Computed values

1. lithium calcium tantalum sulfide Li₃Ca₂TaS₆ in C2/m, no. 12: DFT (r2SCAN) cohesive energy with spin-orbit coupling 4.54 eV/atom
2. magnesium tantalum niobium oxide MgTaNbO₆ in P2₁2₁2, no. 18: DFT (r2SCAN) cohesive energy with spin-orbit coupling 6.69 eV/atom
3. Hf-Ru-Al compound Hf₂RuAl₃ in P6₃/mmc, no. 194: DFT (r2SCAN) cohesive energy with spin-orbit coupling 5.48 eV/atom
4. lanthanum tantalum nitride LaTaN₃ in P1, no. 1: DFT (r2SCAN) cohesive energy with spin-orbit coupling 6.51 eV/atom
5. WMnLa₃O₆S₃ in P6₃/m, no. 176: DFT (r2SCAN) cohesive energy with spin-orbit coupling 6.21 eV/atom
6. lithium calcium osmium oxide Li₂CaOsO₆ in P2₁/c, no. 14: DFT (r2SCAN) cohesive energy with spin-orbit coupling 4.85 eV/atom
7. potassium sodium osmium oxide K₃NaOsO₆ in R3̄c, no. 167: DFT (r2SCAN) cohesive energy with spin-orbit coupling 4.17 eV/atom
8. potassium cobalt hafnium sulfide KCoHfS₃ in P2₁/m, no. 11: DFT (r2SCAN) cohesive energy with spin-orbit coupling 4.81 eV/atom
9. sodium magnesium osmium hydride NaMg₄Os₂H₁₃ in P6₃/mmc, no. 194: DFT (r2SCAN) cohesive energy with spin-orbit coupling 3.08 eV/atom
10. ruthenium osmium phosphide RuOsP₄ in P2/m, no. 10: DFT (r2SCAN) cohesive energy with spin-orbit coupling 5.21 eV/atom
11. yttrium tantalum oxide Y₁₁Ta₅O₂₈ in Pm, no. 6: DFT (r2SCAN) cohesive energy with spin-orbit coupling 7.30 eV/atom
12. lithium yttrium hafnium nitride LiYHf₂N₄ in Cmcm, no. 63: DFT (r2SCAN) cohesive energy with spin-orbit coupling 6.38 eV/atom